formula & symmetry & method & net magnetic moment μ [μB per atom] \\
\hline
Cu$_{2}$TiZr & No. 99 & PBE & 0.23 \\
NbO$_{6}$RuSr$_{2}$ & No. 123 & PBEsol & 0.07 \\